| formula | symmetry | theory | bulk modulus B [GPa] |
|---|---|---|---|
| Ti<sub>6</sub>IrCo | I4/mmm | PBEsol | 151 |
| Ni<sub>8</sub>CuAu<sub>2</sub> | C2/m | EAM (force field) | 146 |
| Hf<sub>2</sub>Zn<sub>2</sub>Ga | P4/mbm | SevenNet-l3i5 (machine-learned potential) | 122 |
| Ba<sub>8</sub>N<sub>4</sub>BrClI<sub>2</sub> | P2/m | SevenNet-0 (machine-learned potential) | 37 |
| CdZn<sub>4</sub>S<sub>3</sub>Se<sub>2</sub> | I-4m2 | PBEsol | 70 |
| In<sub>3</sub>AlAs<sub>2</sub>Sb<sub>2</sub> | P3m1 | PET-MAD-S 1.6 (machine-learned potential) | 51 |
| CaIn<sub>2</sub>Ge<sub>2</sub> | P-3m1 | PBEsol | 50 |
| Ga<sub>3</sub>NAsSb | Imm2 | PBEsol | 79 |
| SrCaPdGa | Amm2 | PBEsol | 35 |
| La2PdO2 | I4/mmm | PBEsol | 66 |
| Ca<sub>2</sub>Y<sub>4</sub>AlGaO<sub>2</sub> | I4/mmm | r2SCAN | 79 |
| PtAg<sub>4</sub>Cu<sub>3</sub> | Pmmm | SevenNet-0 (machine-learned potential) | 107 |
| ScZrS3 | P-6c2 | PBEsol | 46 |
| WPdAu<sub>3</sub> | Cm | EAM (force field) | 162 |
| ScAgGa | P6<sub>3</sub>/mmc | PBEsol | 94 |
| Fe<sub>13</sub>Co<sub>2</sub>Ir | P4/mmm | r2SCAN | 195 |